First-principles data

We ran r²SCAN on As substituting for P in Sr4PSe2 [Cmcm] (1 in 6) and found that its density of states within about 0.4 eV of the Fermi level is 0.414 states/eV per atom. We ran r2SCAN+D3(BJ)-ATM on an isolated sheet of rhombohedral cadmium iodide (CdI$_{2}$) [R$\bar{3}$m, #166] (thickness 1 layer) and found that its electron affinity is 3.72 eV. When the (101) face of tetragonal intermetallic Mg$_{5}$In$_{4}$Al [P4/mmm, #123] (d$_{slab}$ = 9.4 Å) is calculated with HSE06, the work function is 3.84 eV. When the (110) face of tetragonal intermetallic Sc$_{2}$HfCu [P4/mmm, #123] (d$_{slab}$ = 6.7 Å) is calculated with r2SCAN+SOC, the work function is 3.30 eV.